{"compound": "HfRh4In2Si", "space_group": "#123", "system": "+1% biaxial strain in the (001) plane", "method": "HSE06 hybrid DFT", "average volume per atom [Å3/atom]": 15.7}
{"compound": "Hf2S2SeTe", "space_group": "Pm", "system": "Pm order with 40% unlike pairs", "method": "r2SCAN+rVV10", "remark": "doubtful: a label or description may not fit the structure that was computed", "energy per atom referenced to the Pm-ordered phase with 60% unlike pairs [meV atom⁻¹]": -7.658}
{"compound": "C8H6CrSe4", "space_group": "#2", "method": "r2SCAN+rVV10", "calculated density [g/cm³]": 2.585, "average nearest-neighbor distance ⟨dNN⟩ [Å]": 1.380, "unit-cell parameter a [Å]": 7.158, "cell length b [Å]": 7.541, "cell length c [Å]": 12.15, "d_avg (Se site to first-shell neighbours) [Å]": 1.697}
{"compound": "K2IrCl2Br4", "space_group": "#139", "method": "SevenNet-0 (machine-learned potential)", "remark": "without LO-TO splitting", "top zone-centre optical mode [cm^-1]": 297}
{"compound": "CoNiV2Sb4", "space_group": "P-3m1", "system": "+1.5% biaxial strain in the (0001) plane", "method": "r2SCAN meta-GGA", "ε⊥ (normal to the (0001) plane) [%]": -1.468}
{"compound": "HfTiZr4Si4", "space_group": "#83", "system": "-1% biaxial strain in the (001) plane", "method": "r2SCAN meta-GGA", "unit-cell parameter a [Å]": 6.894, "cell length c [Å]": 3.761, "calculated density [g/cm³]": 6.535, "average nearest-neighbor distance ⟨dNN⟩ [Å]": 2.604, "distance from titanium to the closest atom in its first coordination shell [Å]": 2.706, "maximum first-shell bond length around titanium [Å]": 2.706}
{"compound": "PdAl6", "space_group": "#123", "method": "SevenNet-l3i5 (machine-learned potential)", "formation enthalpy [eV per atom]": -0.26}
{"compound": "AlB2-type TaB2", "space_group": "P6/mmm", "method": "DFT (PBEsol)", "calculated density [g/cm³]": 12.39, "average nearest-neighbor distance ⟨dNN⟩ [Å]": 1.997, "unit-cell parameter a [Å]": 3.087, "cell length c [Å]": 3.290, "average distance from the Ta site to its 12 nearest neighbors [Å]": 2.425, "lab value": "density = 12.6 g/cm³ (AlB2 type, X-ray density), a = 3.078 Å (hexagonal)"}
{"compound": "Ni3Pt5Si4", "space_group": "#121", "system": "I-42m order with 42% unlike pairs", "method": "HSE06 hybrid DFT", "DOS near EF (about ±0.4 eV) [states/eV per atom]": 0.301}
{"compound": "CsCl-type rhodium aluminide", "system": "+1.5% biaxial strain in the (001) plane", "method": "mBEEF", "average volume per atom [Å3/atom]": 13.3}
{"compound": "AlB3As4", "space_group": "#160", "method": "OFR2", "remark": "doubtful: it includes the strain energy of another functional's geometry", "formation enthalpy [eV per atom]": -0.04}
{"compound": "CoNi2In", "space_group": "I-4m2", "method": "DFT (PBEsol)", "average volume per atom [Å3/atom]": 12.5}
{"compound": "ordered LaP0.2Sb0.8", "space_group": "#139", "system": "+3.6% biaxial strain in the (001) plane", "method": "HSE06 hybrid DFT", "calculated electronic band gap [eV]": 0.00}
{"compound": "RbLiRhF6", "space_group": "#149", "method": "DFT (PBEsol)", "formation enthalpy [eV per atom]": -2.20}
{"compound": "silicon carbide (SiC)", "space_group": "#156", "method": "revTPSS", "CBM effective mass [m_e]": 0.33, "lab value": "SiC (α, wurtzite, P63mc): electron mass = 0.6 m_e"}
{"compound": "InSH", "space_group": "#6", "system": "+2% uniaxial strain along [001], other dimensions held", "method": "DFT-LDA", "mh* (harmonic average over directions) [m_e]": 2.375}